We ran DFT (PBEsol) on a lone Mn adatom at a square-microfaceted A step on Pd(111) and found that its first-neighbor distance to Pd at the foot of the step is 2.50 Å, its Bader charge at the foot of the step is 0.76 e and its absolute value of the Hirshfeld magnetic moment at the step's foot is 4.30 Bohr magnetons.